| compound | symmetry | case | method | remark | result |
|---|---|---|---|---|---|
| Rh2TlSi | Pmmn | - | r2SCAN | - | net magnetic moment 0.00 μB/atom |
| cubic double perovskite barium yttrium niobate(210) surface | - | - | r2SCAN | - | surface energy 1.30 J/m2 |
| B2 YIn(211) surface | - | - | PBE | - | surface energy 0.96 J/m2 |
| Na7O2Cl3 | I4/mmm | - | r2SCAN | - | net magnetic moment 0.00 μB/atom |
| HO–Si(O)(O)–Si–OH surface dimer under +1% strain | - | - | VASP (PBE, half hole) | - | O 1s shift 0.63 eV; Si 2p shift of the left atom 2.61 eV; Si 2p shift of the right atom 1.02 eV |
| Al27Ga21N48:Sn | - | - | VASP (PBEsol, Makov-Payne) | - | (+/−) depth -0.188 eV; correlation energy U 0.465 eV; optical ionisation energy 1.03 eV |
| Ir3In2Ga2 | P4/mmm | - | r2SCAN | - | volume 16.4 Å³/atom |
| SnS, doped with 10^19.63 cm⁻³ Na, grown at 700 °C with anion share 1 | - | - | VASP (PBEsol with hybrid band edges) | - | log10 of the holes per cm³ 19.95; log10 of the compensating charge per cm³ 14.97; log10 of the solubility per cm³ 20.55; supersaturation -0.362 eV |
| half-Heusler TiPtSn | F-43m | (100) surface | r²SCAN+rVV10 | - | surface energy 2.20 J/m2 |
| InTe3 | P-3m1 | - | rev-vdW-DF2 | - | volume 35.7 Å³/atom |
| Mg2ScAlO5 | P6_3/mmc | - | r2SCAN | - | electronic permittivity by r2SCAN 3.25 |
| La2RuPt(111) surface | Pm-3m | - | r2SCAN | - | surface energy 0.94 J/m2 |
| HfTa2C3 | Immm | - | r2SCAN | - | volume 11.5 Å³/atom |
| Chevrel-phase TlMo6S8 | - | - | r2SCAN | - | density 5.82 g/cm³; energy above competing phases 35 meV/atom; cohesive energy 4.72 eV/atom; states at Fermi level 0.61 per eV per atom |
| Cs2NbVO6 | Pmc2_1 | no spin | r2SCAN | - | formation energy -2.59 eV/atom |
| PrNiH4 | Cmcm | - | r2SCAN | - | density 6.19 g/cm³; states at Fermi level 0.159 per eV per atom |
| PbScF7 | Imma | - | r2SCAN | - | formation energy -3.00 eV/atom |
| Ac2CoRu3B4 | C2 | - | r2SCAN | - | formation energy -0.47 eV/atom |
| ScAu2Al | Fm-3m | - | r²SCAN+rVV10 | - | net magnetic moment 0.00 μB/atom |
| aluminum-doped 4H-SiC with a doping concentration of 10^20.7 cm⁻³, grown at 1350 °C, an anion share of 1 and a hydrogen pressure of 10^−1 bar | - | - | VASP (PBEsol) | hydrogen from H2 or its compound with the anion, whichever gives it the lower chemical potential | log10 of the holes per cm³ 20.70; acceptor level 0.160 eV; supersaturation 0.673 eV |
| AcOs2B2 | Fddd | - | r2SCAN | - | volume 16.0 Å³/atom |
| copper zinc silicon selenide (Cu2ZnSiSe4) | Pnma | - | r²SCAN+rVV10 | - | formation energy -0.45 eV/atom |
| Cd-ZIF (2-Cl, 4-H, 5-H) | - | - | Our DFT code (PBE-D3) | - | stiffness under even strain 4.88 GPa; static permittivity 2.08; density 1.05 g/cm³ |
| SrAgGe | P63/mmc | (10-12) surface | PBE | - | surface energy 0.61 J/m2 |
| Ni5S8 | R-3m | - | PBE | - | density 4.49 g/cm³; energy above competing phases 122 meV/atom; cohesive energy 3.94 eV/atom; states at Fermi level 0.63 per eV per atom |
| Si: the Si(001) surface with 1 C and 2 H added, and 2 Si removed, structure 6e1ddb | - | - | r2SCAN | - | energy from the start -2.01 eV |
| Cs2B9C2N7 | Amm2 | - | r2SCAN | - | volume 15.4 Å³/atom |
| pyrochlore-type Pd2In2O7 | - | - | r²SCAN+rVV10 | - | net magnetic moment 0.00 μB/atom |
| CuBSeS | I2_12_12_1 | - | HSE06 | - | theoretical band gap 2.58 eV |
| HS–Si–Si(NH)–CH3 surface dimer under +2% strain | - | - | PBE | - | strain and crowding energy 1.01 eV per dimer; ionisation energy 4.25 eV |
| LiMgHf2Sn2 | P-4m2 | - | PBE | - | density 8.19 g/cm³; cohesive energy 3.97 eV/atom; states at Fermi level 0.36 per eV per atom |
| MgTeO4 | P2/c | - | HSE06 | - | theoretical least direct gap 3.76 eV |